Simulation summary

- crystalline Zr3Hf/a-HfO2 interface, with 2 interfacial O atoms per nm²: DFT (r2SCAN) (remark: a learned potential made the glass; this method failed its lab check) effective work function 3.433 eV